DFT results

PBEsol + Landauer transport gives interstitial H impurity at the asymmetric Σ75 grain boundary (3 -4 0)/(2 -11 10) of bcc Mo, misorientation angle 52.2° (site 1 of 210, sorted from most to least stable with an ML potential, 0.67 solute atoms nm⁻²) (remark: the same calculation in r2SCAN missed its lab check on pure metals' clean boundaries) a segregation-induced change in GB specific resistance of 0.010 fΩ m², an AR of 0.916 fΩ m², a mean electron reflectance with the (3 -4 0) grain as the incident side of 53.0 %, a mean electron reflectance with the (2 -11 10) grain as the incident side of 52.3 % and an area-normalised Landauer conductance, G/A of 0.5752 ×10¹⁵ S/m².

LAK + Landauer transport gives O at the (10-11)[1-210] symmetric tilt grain boundary in hcp Ru (interstitial, 7.6 solute atoms per nm²) (remark: the same calculation in r2SCAN missed its lab check on pure metals' clean boundaries; may not be converged) a segregation-induced change in GB specific resistance of 0.302 fΩ m², an AR of 0.590 fΩ m², a 1 − T̄ (T̄ = mean electron transmission probability) of 49.0 % and an area-normalised Landauer conductance, G/A of 0.8297 ×10¹⁵ S/m².

r2SCAN + Landauer transport gives Ru substituting for Al at the Σ3 (112)[1-10] symmetric tilt grain boundary in CsCl-type NiAl (2.49 solute atoms per nm²) (remark: this method missed its lab check on pure metals' clean boundaries; a lower, rearranged form isn't counted; the solute changed the boundary's structure; may not be converged) a segregation-induced change in GB specific resistance of 0.245 fΩ m², an AR of 0.536 fΩ m², a 1 − T̄ (T̄ = mean electron transmission probability) of 35.9 % and an area-normalised Landauer conductance, G/A of 0.6707 ×10¹⁵ S/m².

r2SCAN + Landauer transport predicts that manganese substituted for nickel at the (110) twin boundary in MnP-structured NiSi (with 2.94 solute atoms per square nanometre) (remark: this method missed its lab check on pure metals' clean boundaries; the functionals differ widely on the added resistance; what a magnetic solute adds depends strongly on the functional; the functionals differ on the solute's moment; may not be converged) has a segregation-induced change in GB specific resistance of 0.22 fΩ m², an AR of 1.39 fΩ m², a 1 − T̄ (T̄ = mean electron transmission probability) of 45.7 % and an area-normalised Landauer conductance, G/A of 0.3287 ×10¹⁵ S/m².

r2SCAN + Landauer transport predicts that silicon at the symmetric [-111] tilt boundary Σ7 (321) of fcc iridium (substitutional solute on the Ir site, 3.62 atoms nm⁻²) (remark: this method missed its lab check on pure metals' clean boundaries; the solute changed the boundary's structure; the functionals differ widely on the added resistance; may not be converged) has a segregation-induced change in GB specific resistance of -0.070 fΩ m², an AR of 0.685 fΩ m², a 1 − T̄ (T̄ = mean electron transmission probability) of 57.9 % and an area-normalised Landauer conductance, G/A of 0.8443 ×10¹⁵ S/m².

PBEsol + Landauer transport predicts that the fcc Cu Σ3(111)[1-10] symmetric tilt GB (coherent twin) with B solute (interstitial solute, areal density 6.02 nm⁻²) (remark: the same calculation in r2SCAN missed its lab check on pure metals' clean boundaries; the solute hardly binds there; the solute's site lies off the boundary plane; may not be converged) has a segregation-induced change in GB specific resistance of 0.266 fΩ m², an AR of 0.292 fΩ m², a 1 − T̄ (T̄ = mean electron transmission probability) of 24.6 % and an area-normalised Landauer conductance, G/A of 0.8409 ×10¹⁵ S/m².

PBEsol + Landauer transport predicts that O at the asymmetric 31° grain boundary (-5 -3 4)/(-3 2 1) in θ-CuAl2 (lowest arrangement found, 3.63 solute atoms per nm²) (remark: the same calculation in r2SCAN missed its lab check on pure metals' clean boundaries; the solute changed the boundary's structure) has a segregation-induced change in GB specific resistance of 0.377 fΩ m², an AR of 1.31 fΩ m², a mean electron reflectance with the (-5 -3 4) grain as the incident side of 56.9 %, a mean electron reflectance with the (-3 2 1) grain as the incident side of 55.5 % and an area-normalised Landauer conductance, G/A of 0.4292 ×10¹⁵ S/m².

r2SCAN + Landauer transport predicts that W-doped Σ5 (310)[001] symmetric tilt grain boundary in fcc Rh (substitutional solute on the Rh site, 1.09 atoms nm⁻²) (remark: this method missed its lab check on pure metals' clean boundaries; may not be converged) has a segregation-induced change in GB specific resistance of 0.030 fΩ m², an AR of 0.555 fΩ m², a 1 − T̄ (T̄ = mean electron transmission probability) of 56.7 % and an area-normalised Landauer conductance, G/A of 1.023 ×10¹⁵ S/m².

r2SCAN + Landauer transport gives W substituting for Al at the Σ3 (112)[1-10] symmetric tilt grain boundary in CsCl-type RuAl (2.29 solute atoms per nm²) (remark: this method missed its lab check on pure metals' clean boundaries; may not be converged) a segregation-induced change in GB specific resistance of 0.149 fΩ m², an AR of 0.804 fΩ m², a 1 − T̄ (T̄ = mean electron transmission probability) of 52.4 % and an area-normalised Landauer conductance, G/A of 0.6513 ×10¹⁵ S/m².

LAK + Landauer transport gives the interstitially N-doped (101) twin boundary of C54-TiSi2 (coverage of 2.49 solute atoms per nm², with c the longest axis and a the shortest) (remark: the same calculation in r2SCAN missed its lab check on pure metals' clean boundaries; may not be converged) a segregation-induced change in GB specific resistance of 0.424 fΩ m², an AR of 1.39 fΩ m², a 1 − T̄ (T̄ = mean electron transmission probability) of 47.3 % and an area-normalised Landauer conductance, G/A of 0.3409 ×10¹⁵ S/m².